Simulation summary

crystal  system  method  remark  result
2H-MoS2 (space group P63/mmc) with Br replacing 1% of the S atoms (3.7×10²⁰ cm⁻³)  bulk layered crystal, periodic array of neutral dopants, at the undoped r2SCAN+rVV10 lattice, site symmetry m  r2SCAN+rVV10  not checked against measurements; another form is close in energy, and other methods may prefer it  mean Br nearest-neighbour bond length 2.665 Å; shortest nearest-neighbour bond length at the bromine atom 2.607 Å; longest first-neighbour distance around the bromine atom 2.781 Å; magnitude of the Br off-centring from the lattice site 0.33 Å; mag. moment/dopant 1 Bohr magnetons; ⟨dNN⟩ of the replaced atom in the pure host 2.405 Å
InGaZnO4 (R3m) with Br on 6.25% of the O sites (3.1×10²¹ cm⁻³)  crystal with Ga and Zn in separate layers, periodic array of neutral dopants, site beside 1 Ga and 3 Zn, at the undoped r2SCAN lattice, site symmetry 3m  r2SCAN  not checked against measurements; the structure may be peculiar to so small a cell  mean Br nearest-neighbour bond length 2.393 Å; shortest nearest-neighbour bond length at the bromine atom 2.363 Å; longest first-neighbour distance around the bromine atom 2.482 Å; magnitude of the Br off-centring from the lattice site 0.29 Å; ⟨dNN⟩ of the replaced atom in the pure host 1.988 Å; average relative lattice constant change expected on relaxing the supercell 1.992 %